Calculated properties

Ba2CuO3 (barium copper oxide) (Immm), (100) surface, 9.4 Å film by HSE06 hybrid DFT -> work function φ 2.71 eV
TaWMo intermetallic (I4mm), (110) surface, 13.5 Å film by GGA-PBEsol -> work function φ 4.67 eV
MnSeTe (P3m1), two-dimensional crystal, 3 layers by r2SCAN+rVV10 (remark: doubtful) -> work function φ 4.88 eV
D019 WIr3, (10-10) surface, 19.0 Å film by r2SCAN meta-GGA -> work function φ 5.08 eV
Sc7Rh2Se2 (scandium rhodium selenide), (010) thin film, about 14 Å thick (on the ordered crystal's own axes), with Co for the outermost Rh by GGA-PBEsol -> work function φ 3.84 eV
HfZrTaSe6 (hafnium zirconium tantalum selenide) (R3), two-dimensional crystal, 1 layer by BEEF-vdW -> work function φ 5.20 eV
NbMo4 intermetallic (Fmmm), (010) surface, 9.0 Å film by r2SCAN meta-GGA -> work function φ 4.53 eV
Sc5GeSe5 (C2/m), (100) surface, 5.7 Å film by r2SCAN+SOC -> work function φ 3.93 eV